Ru$_{2}$CoRh in Pmm2, no. 25 was studied in r2SCAN (remark: not the ground state), where its calculated band-gap energy equals 0.00 eV.

Sc2TaNbO8 in P2 (+1.2% uniaxial strain along [100]) was studied in HSE06, where its calculated band-gap energy equals 5.24 eV.

Within PBE+D3(BJ), NbTaS2Se2 in P3m1 (-3% biaxial strain in the (0001) plane) is found to have a N(E) within ~0.2 eV of E$_{F}$ of 0.836 states/eV per atom, an elastic strain energy of 28.45 meV atom⁻¹ and an average in-plane stress (tensile positive) of -7.593 GPa.

ZrNb$_{7}$N$_{8}$ in P2/m, no. 10 was studied in PBEsol, where its formation energy equals -1.31 eV/atom.

Within MACE-MPA-0 (machine-learned potential), Sn$_{2}$PbSi in R3m, no. 160 (-1% axial strain in the [0001] direction) is found to have an elastic strain energy of 0.467 meV atom⁻¹ and a σ$_{uniaxial}$ (tensile > 0) of -0.457 GPa.

Within LDA, Pb$_{2}$TiSnO$_{6}$ in Pmm2, no. 25 (under biaxial strain of -0.75% in the (001) plane) is found to have a harmonic mean of the directional hole effective masses of 0.516 mₑ, an elastic strain energy of 0.855 meV atom⁻¹ and an average in-plane stress (tensile positive) of -1.354 GPa.

Within PBE, EuCaMn4P4 in P2/m (+1.6% biaxial strain in the (001) plane, other dimensions held) (remark: doubtful) is found to have a N(E) within ~0.2 eV of E$_{F}$ of 0.736 states/eV per atom and a spin polarization ratio near the Fermi energy of 19.46 %.

In the lab, unstrained AlP (F-43m) shows a smallest direct gap of 3.62 eV. zinc-blende aluminum monophosphide in F-43m, no. 216 (under biaxial strain of +1.6% in the (001) plane) was studied in GW (G₀W₀@PBE), where its calculated minimum direct band gap equals 3.748 eV.

Within SevenNet-0 (machine-learned potential), SnZnO$_{2}$ in P3m1, no. 156 is found to have a lowest zone-centre optic mode frequency (negative when imaginary) of 52.26 1/cm.

Within RPBE, MnFePdCo in P4mm, no. 99 is found to have a V/N of 13.6 Å³/atom.

Within PBE, ordered Al$_{0.5}$In$_{0.5}$GaO$_{3}$ in P-3m1, no. 164 (under biaxial strain of +1.5% in the (10-10) plane) is found to have a V/N of 11.2 Å³/atom.

Within PBEsol, ordered CuGa$_{0.5}$Al$_{0.5}$O$_{2}$ in P-3m1, no. 164 is found to have a formation energy of -1.74 eV/atom.

B$_{3}$Al$_{2}$Sb$_{5}$ in Imm2, no. 44 was studied in r2SCAN, where its V/N equals 22.3 Å³/atom.

Within SCAN, GeSi3C3Sn in C2 is found to have a formation energy of 0.26 eV/atom.

YLuAl2O6 in P-3m1 (+2% biaxial strain in the (10-10) plane) was studied in r2SCAN, where its V/N equals 11.8 Å³/atom.

Within PW91, a sheet of Zr2SnPtSe8 is found to have an IP of 5.44 eV.